First-principles data

gas-phase dissociation AlMeBr2 → AlMeBr + Br
functional: CCSD(T)//ωB97X-D3(BJ)
remark: not checked against measurements
bond dissociation energy at 0 K: 4.37 eV

removal of one chlorine atom from an isolated TiCl(NH₂) molecule to leave Ti(NH₂)
functional: r2SCAN-D4//ωB97X-D3(BJ)
remark: not checked against measurements
bond dissociation energy at 0 K: 5.09 eV

the gas-phase dissociation GaMe(Me-amd) → Ga(Me-amd) + CH3, Me-amd: N,N'-dimethylacetamidinato
functional: PBE0-D3(BJ)//ωB97X-D3(BJ)
remark: not checked against measurements
bond dissociation energy at 0 K: 1.32 eV

the gas-phase dissociation RhH(PF3)3 → Rh(PF3)3 + H
functional: B2GP-PLYP-D3(BJ)//ωB97X-D3(BJ)
remark: not checked against measurements
bond dissociation energy at 0 K: 3.15 eV

GaCl₃ + CO dissociation channel of the isolated GaCl₃(CO) molecule
functional: B2GP-PLYP-D3(BJ)//ωB97X-D3(BJ)
remark: not checked against measurements
bond dissociation energy at 0 K: 0.35 eV

gas-phase dissociation Ta(OEt) → Ta + OEt
functional: B2GP-PLYP-D3(BJ)//ωB97X-D3(BJ)
remark: not checked against measurements; includes a large, rough spin-orbit shift; spin-contaminated; an atom's spin-orbit lowering may be too small; a structure keeps a stray imaginary mode
bond dissociation energy at 0 K: 4.38 eV

removal of one iodine atom from an isolated FeI₂(CO) molecule to leave FeI(CO)
functional: CCSD(T)//ωB97X-D3(BJ)
remark: not checked against measurements
bond dissociation energy at 0 K: 2.23 eV

the gas-phase dissociation Ni(CO)(PMe3) → Ni(CO) + PMe3
functional: PBE0-D3(BJ)//ωB97X-D3(BJ)
remark: not checked against measurements
bond dissociation energy at 0 K: 1.97 eV